Calculated properties

Formula	Case	Functional	Remark	Result
clean Si(001)-(2×1) surface	reaction SiH3CH3(g) → SiH2CH3* + H* (dissociative adsorption; SiH2CH3 goes to the Ge atom and H to the Si atom) at neighbouring atoms of two dimers in one row (bare Si and bare Ge), 2.36 nm² cell	rev-vdW-DF2//r2SCAN+rVV10	r2SCAN+rVV10 missed its lab check on barriers; a state with two lone dangling bonds may have a lower, spin-polarized form	surface reaction barrier from the adsorbed reactant, E_act 0.55 eV; TS energy vs. separated reactants 0.05 eV; energy barrier of the reverse step 1.52 eV
hydroxylated anatase TiO2(001) surface with a terminal OH density of 4.7 nm⁻²	reaction O-H* + SiMe3(NMe2) → O-SiMe3* + HNMe2 (first ligand exchange), 1.28 nm² cell	r2SCAN+rVV10	this method missed its lab check on barriers; a barrierless path may exist; a higher saddle may lie on the way; a lower path may exist; the saddle covers only a later part of the step	energy barrier measured from an intermediate 0.79 eV; TS energy vs. separated reactants -0.53 eV; reverse barrier height with respect to the products in their adsorbed state 0.93 eV
TiN (100), bare	reaction IMe → C5H8N2* (in which its C bonds to the surface's N; IMe = 1,3-dimethylimidazol-2-ylidene), 1.16 nm² cell	RPBE//r2SCAN+rVV10	r2SCAN+rVV10 missed its lab check on barriers	E_TS − E_IS, with the adsorbed state as initial state (IS) 1.31 eV; apparent activation energy relative to the separated reactants 1.09 eV
amorphous H12Si108 (a-Si:H, 10 at.% H)	reaction Si-Si + H2 → Si-H + H-Si of one molecule with one Si-Si bond, at the bond with the lowest transition state found	rev-vdW-DF2 on r2SCAN+rVV10 geometries	barely checked against measurements; a learned potential made the glass; probably about 0.2 eV too low, to judge by coupled cluster on molecules	activation barrier ΔE‡ referenced to the molecule's most stable precursor state at the bond 0.70 eV
amorphous SiO2 with an OH coverage of 4.1 nm⁻²	etch step (*O)3Si(OH) + HBr(g) → (*O)3SiBr + H2O(g) (HBr replacing OH), at a site where one Si atom starts bonded to O at 1.59, O at 1.61, O at 1.64, O at 1.65 Å, 1.45 nm² cell	ωB97M-V//r2SCAN+rVV10 with a CCSD(T) cluster correction	r2SCAN+rVV10 missed its lab check on barriers; a lower path may exist; one patch of a glass that a learned potential made; one site of one small amorphous model; the surface is metastable, as it has a lower form	forward activation barrier starting from the adsorbed reactant 1.35 eV; E_TS relative to the separated reactants 1.01 eV; energy barrier of the back reaction from the adsorbed products 0.63 eV; largest cumulative energy rise from any state to a later one on the reaction and desorption pathway 1.35 eV
Cl-terminated Si(001)-(2×1) under −3.0% in-plane strain	reaction SiCl2(g) + Cl* → SiCl3* (insertion in a surface bond) at a surface Si atom, 2.22 nm² cell	rev-vdW-DF2//r2SCAN+rVV10	not checked against measurements	surface reaction barrier from the adsorbed reactant, E_act 0.47 eV; TS energy vs. separated reactants 0.20 eV; energy barrier of the reverse step 1.27 eV; maximum uphill energy along the reaction pathway, from any state to any later one 0.47 eV
adsorbate-free amorphous InGaZnO4	etch step CH2F2(g) → CH2F (on 1 O) + F (on 2 Zn) (CH2F2 breaking its C-F bond), 1.16 nm² cell	RPBE//r2SCAN+rVV10	not checked against measurements; one patch of a glass that a learned potential made	E(TS) − E(adsorbed reactants) 1.35 eV; E_TS (relative to separated reactants) 1.23 eV; E_a (reverse) 2.29 eV
(0001)-oriented β-Si3N4 surface exposing 6.0 Si-H sites/nm² and 6.0 NH sites/nm²	reaction BuSH → SBu* + H* (by S-H scission, opening one of the surface's Si-N bonds; BuSH = butanethiol), 1.50 nm² cell	r2SCAN+rVV10	this method missed its lab check on barriers; a lower path may exist	E_TS − E_IS, with the adsorbed state as initial state (IS) 1.91 eV; apparent activation energy relative to the separated reactants 1.35 eV